{"compound": "KCrOsO6 (11-20) surface", "space_group": "P312, #149", "system": "t_film = 7.6 Å", "method": "HSEsol", "remark": "not the ground state", "net moment [μB/atom]": 0.11}
{"compound": "Fe2PdNi6 (001) surface", "space_group": "C2/m, #12", "system": "t_film = 21.4 Å", "method": "r2SCAN", "net moment [μB/atom]": 1.17}
{"compound": "CoMn", "space_group": "Pm-3m", "method": "LDA", "net moment [μB/atom]": 1.98}
{"compound": "YMn2GeSi (100) surface", "space_group": "I4mm, #107", "system": "t_film = 3.9 Å", "method": "r2SCAN", "net moment [μB/atom]": 1.39}
{"compound": "Co4Pd5Ni4", "space_group": "I4/m", "method": "r2SCAN", "net moment [μB/atom]": 0.96}
{"compound": "TmPt3", "space_group": "Pm-3m, #221", "method": "PBEsol", "net moment [μB/atom]": 0.48}
{"compound": "WMoVSe6", "space_group": "Cm, #8", "method": "HSE06+D3(BJ)", "net moment [μB/atom]": 0.11}
{"compound": "CuGeO3", "space_group": "P21/c", "system": "(010) surface, 13.5 Å film", "method": "r2SCAN", "remark": "doubtful: two programs disagree under PBEsol", "net moment [μB/atom]": 0.20}
{"compound": "Na3HoCl6 (001) surface", "space_group": "P21/c, #14", "system": "t_film = 5.0 Å", "method": "mTASK", "net moment [μB/atom]": 0.40}
{"compound": "CrAlSe3", "space_group": "Cmc21, #36", "system": "freestanding sheet, layer number N = 1", "method": "HSE06", "net moment [μB/atom]": 0.60}
{"compound": "Ti4CrAlC2 (11-20) surface", "space_group": "P-6m2, #187", "system": "t_film = 7.5 Å", "method": "r2SCAN", "remark": "doubtful: the cells may be in different spin or electronic states, so their differences needn't come from the stated change", "net moment [μB/atom]": 0.08}
{"compound": "TiIrCoSi", "space_group": "F-43m", "system": "(110) surface, 8.3 Å film", "method": "LDA", "remark": "not the ground state", "net moment [μB/atom]": 0.07}
{"compound": "MnCr2O8", "space_group": "P-3, #147", "system": "freestanding sheet, layer count 2", "method": "LDA", "net moment [μB/atom]": 0.27}
{"compound": "IrCo2Ni (11-20) surface", "space_group": "P-6m2, #187", "system": "t_film = 5.2 Å", "method": "r²SCAN+rVV10", "net moment [μB/atom]": 1.43}
{"compound": "RhCo (001) surface", "space_group": "C2/m, #12", "system": "t_film = 12.9 Å", "method": "r2SCAN", "net moment [μB/atom]": 1.53}
{"compound": "Fe6PtPdNi2", "space_group": "P4mm, #99", "method": "AM05", "net moment [μB/atom]": 1.86}